Simulation summary

- zirconium carbide (100)–ML tin selenide interface: r2SCAN+rVV10 with HSE06 band edges (remark: the sheet didn't stay whole; this method failed a lab check: a barrier's change between two contacts, against spectra) n-type barrier height 0.954 eV, p-type barrier height 0.591 eV
- scandium (10-10)–ML tungsten disulfide interface: r2SCAN+rVV10 with HSE06 band edges (remark: this method failed a lab check: a barrier's change between two contacts, against spectra) n-type barrier height 0.699 eV, p-type barrier height 1.368 eV
- boron replacing silicon at the interface between NiSi(212) and Si(001), 1.69·10¹⁴ at./cm²: HSE06 (remark: an idealized interface; the same calculation in r2SCAN failed its lab check) electron injection barrier at the contact 0.95 eV, φB,p 0.20 eV
- Lu3Si5 in contact with 6H-SiC (000-1): r2SCAN with HSE06 band edges (remark: this method failed its lab check) n-type barrier height 1.64 eV, p-type barrier height 1.27 eV